Computed values

Formula & Symmetry & Case & Functional & Theoretical E_g [eV] \\
\hline
Ti4TaRu5 & P4/mmm & (110) surface, 6.5 Å film & PBEsol & 0.00 \\
Hf₃AuCu₂Zn₃ & P6̄2m & - & BEEF-vdW & 0.00 \\